DFT results

crystal & functional & remark & result \\
\hline
monolayer LaOBr stacked on monolayer PtS2 & r2SCAN+rVV10 & - & interface binding energy 11.7 meV/Å^2; interlayer separation 3.36 Å; interface dipole potential step -0.113 eV \\
TaN (11-20) [P-6m2] on top of SiO2 (101) [I-42d] & r2SCAN+rVV10 with HSE06 band edges & this method failed a lab check: a barrier's change between two metals on one substrate & Φ_Bn 3.17 eV; Φ_Bp 4.66 eV \\